- chlorine-passivated Si(100)-2×1 surface with a single Cl on every dimer atom, C atom (in C7H6O; bonded to H, O and C, and to Si of the surface) of reacted benzaldehyde (inserted into a surface Si-Si bond), 0.85 nm⁻² coverage: r2SCAN on r2SCAN+rVV10 geometries (remark: other products may be lower) Bader atomic charge q(C) in the electronic ground state -0.14 e, Bader charge on core-ionised C, counting the hole's positive charge -0.88 e, extra electrons in the adsorbate's Bader volumes with the core hole relative to the ground state (overestimate of charge transfer) 0.36
- gaseous N,N'-diisopropyl-N'',N''-dimethylguanidine (Hguan), C atom (bonded to 3 H and C; C-C 1.52 Å; one of 2 alike), isolated molecule: r2SCAN on r2SCAN+rVV10 geometries Bader atomic charge q(C) in the electronic ground state 0.01 e, Bader charge on core-ionised C, counting the hole's positive charge -1.08 e, spread of initial-state C 1s binding-energy shifts over like sites (maximum minus minimum) 0.19 eV
- bare W(110) slab, C atom (in CH3In; bonded to 3 H and In) of reacted InMe3 (split into CH3In (on W) and 2 × CH3 (on W)), 0.88 nm⁻² coverage: r2SCAN on r2SCAN+rVV10 geometries (remark: other products may be lower) Bader atomic charge q(C) in the electronic ground state -0.35 e
- hydroxylated monoclinic HfO2(-111), with 2.3 terminal OH and 2.3 bridging OH per nm², C atom (in CHO2; bonded to H and 2 O) of reacted HCOOH (split into CHO2 (on Hf) and H (on O)), coverage 0.76 per nm²: r2SCAN on r2SCAN+rVV10 geometries (remark: other products may be lower) Bader atomic charge q(C) in the electronic ground state 1.67 e
- (2×2)-O_hcp/Ru(0001) at θ_O = 0.25, C atom (bonded to H, O and 2 C) of intact adsorbed AlMe2(OiPr), 0.99 nm⁻² coverage: r2SCAN on r2SCAN+rVV10 geometries Bader atomic charge q(C) in the electronic ground state 0.42 e, Bader charge on core-ionised C, counting the hole's positive charge -0.62 e, extra electrons in the adsorbate's Bader volumes with the core hole relative to the ground state (overestimate of charge transfer) 0.36
- (2×1)-reconstructed Si0.5Ge0.5(100) with each dimer atom capped by a single H, C atom (in C2H5; bonded to 2 H and C, and to Si of the surface) of reacted ZnEt2 (split into C2H5Zn (on Ge) and C2H5 (on Si)), 0.82 nm⁻² coverage: r2SCAN on r2SCAN+rVV10 geometries (remark: one random arrangement of the alloy; other products may be lower) Bader atomic charge q(C) in the electronic ground state -0.67 e, Bader charge on core-ionised C, counting the hole's positive charge -1.39 e, extra electrons in the adsorbate's Bader volumes with the core hole relative to the ground state (overestimate of charge transfer) 0.30
- Ir(111)-(2×2) with 0.25 ML of O in fcc sites, C atom (in CH3; bonded to 3 H, and to Ir of the surface; one of 2 alike) of reacted GaMe3 (split into CH3Ga (on Ir) and 2 × CH3 (on Ir)), 0.98 nm⁻² coverage: r2SCAN on r2SCAN+rVV10 geometries (remark: other products may be lower) Bader atomic charge q(C) in the electronic ground state -0.21 e, Bader charge on core-ionised C, counting the hole's positive charge -1.10 e, extra electrons in the adsorbate's Bader volumes with the core hole relative to the ground state (overestimate of charge transfer) 0.75
- bare β-Ga2O3(010), C atom (in C5H7O2; bonded to H and 2 C) of reacted acetylacetone (enol) (split into C5H7O2 (on Ga) and H (on O)), coverage 0.73 per nm²: r2SCAN on r2SCAN+rVV10 geometries (remark: the surface is metastable, as it has a lower form; other products may be lower) Bader atomic charge q(C) in the electronic ground state 0.14 e, Bader charge on core-ionised C, counting the hole's positive charge -1.26 e, extra electrons in the adsorbate's Bader volumes with the core hole relative to the ground state (overestimate of charge transfer) 0.17
- bare NiAl(110), C atom (bonded to 3 H and N; C-N 1.44 Å) of intact adsorbed Al(NMe2)3, coverage 1.08 per nm²: r2SCAN on r2SCAN+rVV10 geometries Bader atomic charge q(C) in the electronic ground state 0.39 e
- amorphous Al2O3 with 7.2 OH groups/nm², C atom (in CH3; bonded to 3 H, and to Al of the surface) of reacted InMe3 (split into C2H6In (on O) and CH3 (on Al)), 0.90 nm⁻² coverage: r2SCAN on r2SCAN+rVV10 geometries (remark: one small patch, and a learned potential made the glass; the surface is metastable, as it has a lower form; other products may be lower) Bader atomic charge q(C) in the electronic ground state -0.69 e, Bader charge on core-ionised C, counting the hole's positive charge -1.34 e, extra electrons in the adsorbate's Bader volumes with the core hole relative to the ground state (overestimate of charge transfer) 0.17
- bare Rh(111) slab, C atom (bonded to 3 H and C) of intact adsorbed EtCOOH, 1.01 nm⁻² coverage: r2SCAN on r2SCAN+rVV10 geometries Bader atomic charge q(C) in the electronic ground state 0.04 e
- AlN(10-10) with coadsorbed NH2 and H, one on each first-layer Al and N atom, respectively, C atom (in C6H18HfN3; bonded to 3 H and N; one of 6 alike) of the adsorbed product of the step N-H* + Hf(NMe2)4 → N-Hf(NMe2)3* + HNMe2, 1.08 nm⁻² coverage: r2SCAN on r2SCAN+rVV10 geometries (remark: the product may have lower forms) Bader atomic charge q(C) in the electronic ground state 0.43 e, Bader charge on core-ionised C, counting the hole's positive charge -0.76 e, extra electrons in the adsorbate's Bader volumes with the core hole relative to the ground state (overestimate of charge transfer) 0.12, spread of initial-state C 1s binding-energy shifts over like sites (maximum minus minimum) 0.55 eV
- bare C54-TiSi2(001), C atom (in C2H6Ga; bonded to 3 H and Ga, and to Ti of the surface; one of 2 alike) of reacted GaMe3 (split into C2H6Ga (on Si and Ti) and CH3 (on Si and Ti)), coverage 0.64 per nm²: r2SCAN on r2SCAN+rVV10 geometries (remark: the thin slab distorts; the surface is metastable, as it has a lower form; other products may be lower) Bader atomic charge q(C) in the electronic ground state -0.41 e, Bader charge on core-ionised C, counting the hole's positive charge -1.22 e, extra electrons in the adsorbate's Bader volumes with the core hole relative to the ground state (overestimate of charge transfer) 0.61
- dried a-SiO2 with strained, exposed Si atoms and 1.4 free OH groups per nm², C atom (bonded to 3 H and Hf) of intact adsorbed Hf(MeCp)2Me(OMe), 0.69 nm⁻² coverage: r2SCAN on r2SCAN+rVV10 geometries (remark: one small patch, and a learned potential made the glass; the surface is metastable, as it has a lower form) Bader atomic charge q(C) in the electronic ground state -0.35 e, Bader charge on core-ionised C, counting the hole's positive charge -1.17 e, extra electrons in the adsorbate's Bader volumes with the core hole relative to the ground state (overestimate of charge transfer) 0.09
- 2H-MoS2 (P63/mmc), C on S's site next to C on S's site, 2H polytype, at the measured lattice, charge -2, atom: C with 1 C at 1.66 Å and 3 Mo at 2.03 Å, part of the defect: r2SCAN ground-state q_Bader(C) -0.83 e
- bare RuAl(110), C atom (in CHO2; bonded to 2 O, and to 2 Ru of the surface) of reacted HCOOH (split into CHO2 (on Al and Ru) and H (on Ru)), coverage 1.00 per nm²: r2SCAN on r2SCAN+rVV10 geometries (remark: other products may be lower) Bader atomic charge q(C) in the electronic ground state 1.07 e, Bader charge on core-ionised C, counting the hole's positive charge 0.17 e, extra electrons in the adsorbate's Bader volumes with the core hole relative to the ground state (overestimate of charge transfer) 1.02
- amorphous InGaZnO4 with 6.9 OH per nm², C atom (bonded to H and 2 C; one of 3 alike) of intact adsorbed MgCp2, coverage 0.86 per nm²: r2SCAN on r2SCAN+rVV10 geometries (remark: one small patch, and a learned potential made the glass; the surface is metastable, as it has a lower form; partly dissociated, with a bond stretched by over 18%; a bond of the surface opens) Bader atomic charge q(C) in the electronic ground state -0.14 e, Bader charge on core-ionised C, counting the hole's positive charge -1.25 e, extra electrons in the adsorbate's Bader volumes with the core hole relative to the ground state (overestimate of charge transfer) 0.21, spread of initial-state C 1s binding-energy shifts over like sites (maximum minus minimum) 0.29 eV
- bare GaN (10-10) substrate, C atom (in C5H7O2; bonded to 3 H and C; one of 2 alike) of reacted acetylacetone (enol) (split into C5H7O2 (on Ga) and H (on N)), 1.01 nm⁻² coverage: r2SCAN on r2SCAN+rVV10 geometries (remark: other products may be lower) Bader atomic charge q(C) in the electronic ground state -0.01 e, Bader charge on core-ionised C, counting the hole's positive charge -1.11 e, extra electrons in the adsorbate's Bader volumes with the core hole relative to the ground state (overestimate of charge transfer) 0.15
- amorphous Si3N4 with 4.3 NH2 and 4.3 NH per nm², C atom (bonded to H and 2 C; one of 3 alike) of intact adsorbed pyridine, coverage 0.86 per nm²: r2SCAN on r2SCAN+rVV10 geometries (remark: one small patch, and a learned potential made the glass; the surface is metastable, as it has a lower form) Bader atomic charge q(C) in the electronic ground state 0.02 e, spread of initial-state C 1s binding-energy shifts over like sites (maximum minus minimum) 0.37 eV
- clean NiSi(010) (Pnma setting, b the shortest axis), C atom (bonded to H, N and 2 C; one of 2 alike) of intact adsorbed SiH3(NiPr2), 0.89 nm⁻² coverage: r2SCAN on r2SCAN+rVV10 geometries (remark: the thin slab distorts; the surface is metastable, as it has a lower form) Bader atomic charge q(C) in the electronic ground state 0.30 e, Bader charge on core-ionised C, counting the hole's positive charge -0.74 e, extra electrons in the adsorbate's Bader volumes with the core hole relative to the ground state (overestimate of charge transfer) 0.46, spread of initial-state C 1s binding-energy shifts over like sites (maximum minus minimum) 0.07 eV
- Mo(110)-(2×1)-O (θ = 1/2, 3-fold hollow sites), C atom (bonded to H and 2 N) of intact adsorbed imidazole, 0.89 nm⁻² coverage: r2SCAN on r2SCAN+rVV10 geometries (remark: at best metastable, as a reacted form is lower) Bader atomic charge q(C) in the electronic ground state 1.04 e, Bader charge on core-ionised C, counting the hole's positive charge -0.28 e, extra electrons in the adsorbate's Bader volumes with the core hole relative to the ground state (overestimate of charge transfer) 0.81
- bare Co(0001) slab, C atom (in C3H7ClSi; bonded to 2 H, C and Si) of reacted Si(nPr)Cl3 (split into C3H7ClSi (on Co) and 2 × Cl (on Co)), 1.19 nm⁻² coverage: r2SCAN on r2SCAN+rVV10 geometries (remark: other products may be lower) Bader atomic charge q(C) in the electronic ground state -0.72 e, Bader charge on core-ionised C, counting the hole's positive charge -1.35 e, extra electrons in the adsorbate's Bader volumes with the core hole relative to the ground state (overestimate of charge transfer) 0.85
- (111) face of TiN with a full O adlayer, one-third H-capped, occupying the positions of the missing next N layer, C atom (in C5H14AlO; bonded to H, O and 2 C) of reacted AlMe2(OiPr) (turned into C5H14AlO (with H from the slab, on O)), 1.08 nm⁻² coverage: r2SCAN on r2SCAN+rVV10 geometries (remark: an idealized termination; other products may be lower; the hole is probably overscreened in this small cell) Bader charge on core-ionised C, counting the hole's positive charge -0.59 e, extra electrons in the adsorbate's Bader volumes with the core hole relative to the ground state (overestimate of charge transfer) 0.44
- gaseous (2,4-dimethylpentadienyl)(ethylcyclopentadienyl)ruthenium (Ru(EtCp)(dmpd)), C atom (bonded to 3 C and Ru; C-C 1.42 to 1.50 Å, C-Ru 2.23 Å), isolated molecule: r2SCAN on r2SCAN+rVV10 geometries Bader atomic charge q(C) in the electronic ground state -0.11 e, Bader charge on core-ionised C, counting the hole's positive charge -1.21 e